gaseous GeMe3(NHMe), name: trimethyl(methylamino)germane; binary-encounter-Bethe (BEB) theory on G0W0 levels//ωB97X-D3(BJ) (remark: not checked against measurements); total ionization cross section at an incident electron energy of 10 eV 0.214 Å²; total ionization cross section at an incident electron energy of 12 eV 0.888 Å²; total ionization cross section at an incident electron energy of 15 eV 2.74 Å²; total ionization cross section at an incident electron energy of 20 eV 7.28 Å²; total ionization cross section at an incident electron energy of 30 eV 13.6 Å²; total ionization cross section at an incident electron energy of 50 eV 18.4 Å²
O2/TiC(100), clean surface, coverage 0.82 per nm², reacted: split into 2 × O (on C and Ti), 1 O-O bond opened; rev-vdW-DF2 (remark: the same calculation in r2SCAN+rVV10 missed its lab check; other products may be lower); adsorption energy of the reacted state relative to the gas-phase molecule (negative if exothermic) -5.10 eV
bulk CrF3 (space group R-3c), etch reaction CrF3(s) + Hhfac(g) → CrF2(hfac)(g) + HF(g); HSE06-D3(BJ)//r2SCAN+rVV10 (remark: only r2SCAN+rVV10 has a lab check's verdict); ΔE_rxn per atom removed (overall reaction) 2.85 eV
InGaZnO4 (R3m) with Zr on 4% of the Zn sites (4.9×10²⁰ cm⁻³), crystal with Ga and Zn in separate layers, periodic array of neutral dopants, at the undoped r2SCAN lattice, no spin-orbit coupling; DFT-r2SCAN (remark: the same calculation in HSE06 missed its lab check); Fermi level relative to the valence band maximum 2.870 eV; shift of the absorption edge to higher energy 1.128 eV; conduction-electron optical mass m_opt 0.416 m₀; unscreened Drude plasma energy 1.80 eV
(0001) face of wurtzite-structure ZnO after hydroxylation, carrying 5.6 OH bridges per nm², surface O atom (bonded to 2 H and Zn; donating an H bond to Cl, donating an H bond to O; 0.7 Å above the adsorbate-free surface's top heavy atom) beside reacted SiHCl3 (split into Cl2HSi (on O) and Cl (on Zn)), θ = 0.92 nm⁻²; PBEsol ΔSCF on r2SCAN+rVV10 geometries (remark: its lab check passed, but had no case like this; the slab has an unscreened polarization field; the slab's own field lowers the top's lines by roughly 0.2 eV against the substrate's; other products may be lower); O 1s core ionization energy (relative to the vacuum level of the surface with no adsorbate, calibrated using one experimental peak) 536.22 eV; O 1s relative binding energy (substrate line set to zero) 2.70 eV
clean monoclinic HfO2(-111) slab, F atom (in F4Ta; bonded to Ta, and to Hf of the surface; F-Ta 2.00 Å, F-surface Hf 2.20 Å) of reacted TaF5 (split into F4Ta (on Hf and O) and F (on Hf)), θ = 0.76 nm⁻²; r2SCAN+rVV10 (remark: other products may be lower); height above the topmost non-hydrogen atom of the adsorbate-free surface 1.1 Å
Si0.5Ge0.5(100)-(2×1), with one Cl on each dimer atom, etch step (*Ge)2SiCl2 + Cl(g) → (*Ge)SiCl3 + *Ge• (Cl• breaking the Si-Ge back bond, from the Si side; once the site has reacted with 1 Cl2), at a site where one Si atom starts bonded to Cl at 2.03, Cl at 2.09, Ge at 2.37, Ge at 2.43 Å, 1.22 nm² cell; r2SCAN+rVV10 (remark: not checked against measurements; includes the strain of a crowded layer; one random arrangement of the alloy; without the halogen atom's spin-orbit coupling); pre-reaction adsorption energy, negative for a bound state -0.43 eV
amorphous In-Ga mixed oxide with a molar In-to-Ga ratio of 2:1, O atom (bonded to 4 In; 3.98 Å from the defect) at an O vacancy holding one H (charge +1; as H on metal; the missing O was bonded to 3 In and 1 Ga; nearest metals In at 2.2 Å, In at 2.2 Å, In at 2.2 Å, Ga at 2.3 Å and Ga at 4.0 Å); LAK on r2SCAN geometries (remark: such values missed their lab check; a learned potential made the glass); NQCC C_Q for ¹⁷O 1.55 MHz
gas-phase protolysis Cu(hfac)(cod) + HCl → Cu(cod)Cl + Hhfac, Hhfac: hexafluoroacetylacetone (enol), cod: 1,5-cyclooctadiene, hfac: hexafluoroacetylacetonate; ωB97X-D3(BJ); Cu–O bond distance (reacting bond, first reactant) 1.99 Å; first-reactant Mayer bond order for the Cu–O bond that undergoes reaction 0.80; Hirshfeld atomic charge on copper in reactant 1 0.42 e; d(H–Cl) of the reacting bond in the second reactant 1.28 Å; Mayer bond order of the reacting H-Cl bond in the second reactant 0.99
amorphous In-Ga-Zn oxide (In:Ga:Zn = 5:1:3), O atom (bonded to 2 In and 2 Zn; 2.98 Å from the defect) at interstitial H (charge -1; as H on metal; nearest metals Zn at 1.7 Å, In at 1.9 Å, Zn at 2.6 Å, In at 3.2 Å and In at 3.3 Å); HSE06 on r2SCAN geometries (remark: such values missed their lab check; a learned potential made the glass; usually not the lowest form at this charge; includes a lasting rearrangement of the glass); NQCC C_Q for ¹⁷O -2.35 MHz
amorphous In2O3, O atom (bonded to 4 In; 3.98 Å from the defect) at an O vacancy holding one H (charge +1; as H on metal; the missing O was bonded to 4 In; nearest metals In at 2.1 Å, In at 2.1 Å, In at 2.4 Å, In at 2.5 Å and In at 3.5 Å); LAK on r2SCAN geometries (remark: such values missed their lab check; a learned potential made the glass); NQCC C_Q for ¹⁷O -1.95 MHz
aluminum nitride, titanium–magnesium defect pair (Ti(Al)–Mg(Al)), charge +1, spin 1/2, about Cs symmetry, nucleus: Al with 4 N at 1.87 to 1.91 Å, 1.91 Å from the atom with the most spin, mean of 2 alike; PBEsol on HSE06 geometries (remark: the isotropic part lacks core polarization); a_iso(²⁷Al) -15.6 MHz; axial part b of the aluminum-27 hyperfine interaction (A∥ = A_iso + 2b) 0.45 MHz
O_i near the interfaces of HfO2 with a SiO2 interlayer on Si(001), 1.9 Å into the amorphous HfO2 from interface 2, the first interface of SiO2 with HfO2, bonded to 2 Hf + 1 O at charge 0, bonded to 3 Hf at charge -2; DFT-HSE06 (remark: one site in one model; shallow levels aren't counted); most stable charge state over the full Si bandgap -2 e
amorphous In-Ga oxide (In:Ga = 1:2), O atom (bonded to 1 In and 3 Ga; 3.75 Å from the defect) at an O vacancy (charge +2; the missing O was bonded to 1 In and 2 Ga; nearest metals Ga at 2.1 Å, In at 2.1 Å, Ga at 2.2 Å, Ga at 2.6 Å and Ga at 3.4 Å); DFT-r2SCAN (remark: such values missed their lab check; a learned potential made the glass); NQCC C_Q for ¹⁷O -2.53 MHz; electric field gradient asymmetry parameter 0.77
BP (F-43m) with C on 3.12% of the B sites (1.3×10²¹ cm⁻³), periodic array of neutral dopants, at the undoped r2SCAN lattice, no spin-orbit coupling; LAK on r2SCAN geometries (remark: the same calculation in HSE06 missed its lab check); theoretical energy gap change due to doping, between the band edges of host character -0.052 eV
the reaction 11/4 Hf(N(CH3)2)4(g) + 1/2 Si2Cl6(g) → Hf2Si(s) + 3/4 HfCl4(g) + 11 CH3NCH2(g) + 11/2 H2(g); rev-vdW-DF2 (remark: this method missed its lab check, putting depositions too far uphill); electronic reaction energy ΔEr 14.21 eV; Gibbs free energy of reaction at 200 °C and 1 bar partial pressure of each gas 2.96 eV; Gibbs free energy of reaction at 300 °C and 1 bar partial pressure of each gas 1.00 eV; Gibbs free energy of reaction at 400 °C and 1 bar partial pressure of each gas -0.96 eV